{"formula": "In4As3Se", "sg": "I-42m", "xc": "phonons alone in r2SCAN, at 300 K", "conduction-electron mean free path at 300 K calculated with r2SCAN plus any correction for spin-orbit interaction [nm]": 8.8, "phonon-limited electrical resistivity at 300 K [μΩ·cm]": 35.08}
{"formula": "Hf6CoSb2", "sg": "P-62m", "xc": "the Boltzmann equation for a metal (on r2SCAN's electron-phonon coupling, with PBEsol's spin-orbit correction)", "conduction-electron mean free path at 300 K calculated with r2SCAN plus any correction for spin-orbit interaction [nm]": 3.3, "ρph(300 K) from r2SCAN with any SOC correction [μΩ·cm]": 61.17, "r2SCAN resistivity of a square wire of width 8 nm at 300 K, including any spin-orbit correction [μΩ·cm]": 28.5, "τ_Drude(300 K) [fs]": 7.39, "ratio of worst-direction to best-direction resistivity in r2SCAN, after any SOC correction": 7.60, "lowest principal value of ρe-ph at 300 K from r2SCAN with any correction for spin-orbit interaction [μΩ·cm]": 25.76}
{"formula": "BaN", "sg": "C2/m", "xc": "phonons alone in r2SCAN, at 300 K", "conduction-electron mean free path at 300 K calculated with r2SCAN plus any correction for spin-orbit interaction [nm]": 3.6, "ρph(300 K) from r2SCAN with any SOC correction [μΩ·cm]": 74.45}
{"formula": "AgSn2Se3", "sg": "Immm", "xc": "the Boltzmann equation for a metal (on r2SCAN's electron-phonon coupling, with PBEsol's spin-orbit correction)", "conduction-electron mean free path at 300 K calculated with r2SCAN plus any correction for spin-orbit interaction [nm]": 3.3, "ρph(300 K) from r2SCAN with any SOC correction [μΩ·cm]": 69.51, "r2SCAN resistivity of a square wire of width 8 nm at 300 K, including any spin-orbit correction [μΩ·cm]": 62.8, "Drude momentum relaxation time of electrons at 300 K in r2SCAN, with any spin-orbit coupling correction included [fs]": 4.9, "electrical resistivity anisotropy ratio (max/min)": 2.04, "phonon-limited resistivity along the most conductive direction at 300 K [μΩ·cm]": 47.87}